Calculated properties

Ru(Me-amd)2(CO)2 adsorbed on Ru(0001) precovered with 1.9 Me-amd per nm², 1.59 nm² cell, Me-amd: N,N'-dimethylacetamidinate; r²SCAN+rVV10//rev-vdW-DF2 (remark: the same calculation in rev-vdW-DF2 missed its lab check on clean surfaces); adsorption energy (negative if bound) -4.24 eV; change in adsorption energy from the clean surface (positive if weaker) 1.29 eV
Mo((CH3)3CN)2(N(CH3)2)2 adsorbed on Mo(321) precovered with 1.8 (CH3)3CN per nm², 1.67 nm² cell; rev-vdW-DF2 (remark: this method missed its lab check on clean surfaces; it may split as it lands); adsorption energy (negative if bound) -3.65 eV
CH3CH2OH adsorbed on Ir(111) precovered with 2.9 PF3 per nm², 1.03 nm² cell; RPBE//rev-vdW-DF2 (remark: the same calculation in rev-vdW-DF2 missed its lab check on clean surfaces); adsorption energy (negative if bound) -0.03 eV; change in adsorption energy from the clean surface (positive if weaker) -0.07 eV